Calculated properties

MACE-MPA-0+D3(BJ) (machine-learned potential) predicts that monoclinic TaAsP (100) in C2/m, monoclinic (8.0 Å thick) has a surface energy of 1.87 J m-2.

LDA gives the (010) surface of M'-YTaO4 in P2/c (11.1 Å film) (remark: doubtful: it includes the strain energy of another functional's geometry) a surface energy of 1.03 J m-2.